Task: estimate the r²SCAN+rVV10 result for AlHMe2 adsorbed on α-cristobalite SiO2(101) with 4.9 single silanols per nm² (adsorbed without dissociation, 0.61/nm²).
Answer: surface deformation energy 0.38 eV, adsorbate contribution to the deformation energy 0.30 eV, interaction energy between the distorted adsorbate and distorted surface -2.02 eV and E$_c$^nl contribution to E$_{ads}$ -0.20 eV

Task: estimate the r²SCAN+rVV10 result for atomic Cl adsorbed on bare Si(111), with adatoms and rest atoms (2×2) (coverage of 0.65 × 10¹⁴ cm⁻²) (remark: the gap nearly closes, so it's sensitive to the cell and method).
Answer: surface deformation energy 0.43 eV, interaction energy between the distorted adsorbate and distorted surface -4.46 eV, E$_c$^nl contribution to E$_{ads}$ -0.10 eV, change in zero-point energy upon adsorption 0.03 eV and harmonic wavenumber of the highest-frequency adsorbate mode 509 cm-1

Task: estimate the r²SCAN+rVV10 result for CF2 adsorbed on aminated monoclinic HfO2(001), with 3.8 bridging NH2 and 3.8 bridging OH per nm² (coverage 0.95 per nm², intact) (remark: the surface is metastable, as it has a lower form; at best metastable, as a reacted form is lower in r2SCAN+rVV10; a bond of the surface opens).
Answer: surface deformation energy 1.27 eV, adsorbate contribution to the deformation energy 0.22 eV, interaction energy between the distorted adsorbate and distorted surface -2.99 eV, E$_c$^nl contribution to E$_{ads}$ -0.16 eV, change in zero-point energy upon adsorption 0.11 eV and harmonic wavenumber of the highest-frequency adsorbate mode 1112 cm-1